First-principles data

Within r2SCAN+D3(BJ)-ATM, a tin atom occupying a vanadium lattice site (Sn_V) in V2OF4 (space group P-1) (sublattice concentration 1/8) is found to have a net spin moment of the cell of 13 μB and a largest spin moment on one atom of 1.704 μB.
The (100) surface of In3GaAs2Sb2 (space group C2/m) (20.1 Å film) was studied in GGA-PBEsol, where its density of states within about 0.2 eV of the Fermi level equals 0.527 states/eV per atom.
Within GGA-PBEsol, La8AuZn2 (space group P-1) is found to have a density of states within about 0.4 eV of the Fermi level of 1.133 states/eV per atom.
A titanium atom occupying a tantalum lattice site (Ti_Ta) (10-fold site) in ditantalum silicide (space group Pnma) (sublattice concentration 1/16) was studied in GGA-PBEsol, where its density of states within about 0.4 eV of the Fermi level equals 0.347 states/eV per atom.